Compound & System & Theory & Remark & d(Ge-H), q = 0 [angstrom] & Harmonic Ge-H stretching-mode wavenumber (q = 0) [1/cm] & Anharmonic ν̃(Ge–H) stretch, charge state 0 [1/cm] & Harmonic Ge-D stretching-mode wavenumber in the 0 charge state [1/cm] & Ge-D local vibrational mode (LVM) frequency with anharmonic correction, charge state 0 [1/cm] \\
\hline
ordinary Ge-Ge bond with 2 additional hydrogen atoms close to the interface between GeO2 and germanium(001), model 2 & at a depth of 0.0 Å in the Ge from interface 1 & r²SCAN & one site in one model; the defect moves or rebonds away from this site; this method missed its lab check & 1.518 & 2166 & 2099 & 1542 & 1508 \\